{"formula": "Mn2N (manganese nitride)", "sg": "No. 12", "xc": "r²SCAN", "real permittivity ε′ at 633 nm": 7.4, "ε2 at 633 nm": 20}
{"formula": "Pd2AgSb (palladium silver antimonide)", "sg": "No. 225", "xc": "r²SCAN", "real permittivity ε′ at 633 nm": 0.65, "ε2 at 633 nm": 6.6}
{"formula": "YNiBC", "sg": "P4/nmm", "xc": "r²SCAN", "real permittivity ε′ at 633 nm": 1.1, "ε2 at 633 nm": 19}
{"formula": "SrRh2Bi2 intermetallic", "sg": "No. 11", "xc": "r²SCAN", "real permittivity ε′ at 633 nm": -4.0, "ε2 at 633 nm": 13}
{"formula": "SrY2Se3 (strontium yttrium selenide)", "sg": "No. 71", "xc": "r²SCAN+rVV10", "real permittivity ε′ at 633 nm": -1.7, "ε2 at 633 nm": 1.4}
{"formula": "Rb2NiBr6 (rubidium nickel bromide)", "sg": "No. 225", "xc": "r²SCAN+U+rVV10", "real permittivity ε′ at 633 nm": 2.5, "ε2 at 633 nm": 0.80}
{"formula": "PtY8P3Se4", "sg": "No. 166", "xc": "r²SCAN", "real permittivity ε′ at 633 nm": 3.9, "ε2 at 633 nm": 3.3}
{"formula": "Au3SbTe", "sg": "No. 160", "xc": "r²SCAN+rVV10", "real permittivity ε′ at 633 nm": 22, "ε2 at 633 nm": 12}
{"formula": "Hf4Se (hafnium selenide)", "sg": "No. 122", "xc": "r²SCAN", "real permittivity ε′ at 633 nm": 5.1, "ε2 at 633 nm": 25}
{"formula": "Mg4CdIn3 intermetallic", "sg": "No. 123", "xc": "r²SCAN", "real permittivity ε′ at 633 nm": -33, "ε2 at 633 nm": 28}
{"formula": "CrAl2 intermetallic", "sg": "No. 62", "xc": "r²SCAN", "real permittivity ε′ at 633 nm": -3.3, "ε2 at 633 nm": 23}
{"formula": "La3Ag4Si4 (lanthanum silver silicide)", "sg": "No. 71", "xc": "r²SCAN", "real permittivity ε′ at 633 nm": 8.4, "ε2 at 633 nm": 17}
{"formula": "BaMgZn2Ga intermetallic", "sg": "No. 44", "xc": "r²SCAN", "real permittivity ε′ at 633 nm": -1.3, "ε2 at 633 nm": 17}
{"formula": "Pt2AuIn intermetallic", "sg": "No. 47", "xc": "r²SCAN", "real permittivity ε′ at 633 nm": -4.6, "ε2 at 633 nm": 16}
{"formula": "Sc4MoAl3 intermetallic", "sg": "No. 139", "xc": "r²SCAN", "real permittivity ε′ at 633 nm": 10, "ε2 at 633 nm": 25}
{"formula": "Pd8AlSe2 (palladium aluminum selenide)", "sg": "No. 12", "xc": "r²SCAN", "real permittivity ε′ at 633 nm": -5.0, "ε2 at 633 nm": 19}